According to r2SCAN meta-GGA, AgCNS [C2/c] (-1% biaxial strain in the (100) plane) has an electron effective mass of 0.73 electron masses.

At the GGA-PBEsol level, BaZn2Bi2 [I4/mmm, no. 139] (+1.5% uniaxial strain along [110], other dimensions held) shows a calculated band gap of 0.00 eV.

At the r2SCAN meta-GGA level, ZrCrGaC [P3m1, no. 156] shows a density of 6.477 g/cm³, a mean distance to the nearest neighbour of 2.291 Å, a lattice constant a of 3.155 Å, a lattice constant c of 26.75 Å and a mean distance from the Cr site to its 3 nearest neighbours of 2.034 Å.

At the OFR2 level, Ti3MoSi4 [Pm] (-1.5% biaxial strain in the (001) plane) shows a density of states within about 0.2 eV of the Fermi level of 0.563 states/eV per atom.

At the HSE06 hybrid DFT level, Pd6CoSi7 [P4/mmm, no. 123] shows a formation energy of -0.30 eV per atom.

At the GGA-PBEsol level, CsInSe3 [Cc] (on the lattice of CsAlSe3) shows a calculated band gap of 1.38 eV.

At the DFT-LDA level, Pt2CuZn [I4/mmm, no. 139] shows a calculated band gap of 0.00 eV.

At the DD-r²SCANH level, C8H16N2O8S2 [P-1, no. 2] (at 4.5 GPa) shows a calculated smallest direct gap of 6.165 eV.

According to PBEsol+D3(BJ), Al2SeSCl2 [Pm, no. 6] (remark: without LO-TO splitting) has a highest zone-center phonon of 571 cm⁻¹.

At the HSE06 hybrid DFT level, Nb2Mn [I4/mmm] shows a bulk modulus of 213 GPa.

At the r2SCAN meta-GGA level, Rb2SrCaAsP [Pm] (-1.5% uniaxial strain along [100]) shows an electron effective mass of 0.27 electron masses.

At the r2SCAN meta-GGA level, Ge6Si5C3 [Cm, no. 8] (+2% uniaxial strain along [001], other dimensions held) shows a mean distance to the nearest neighbour of 2.082 Å, a shortest distance from Si to its first shell of neighbours of 1.922 Å and a longest distance from Si to its first shell of neighbours of 2.369 Å.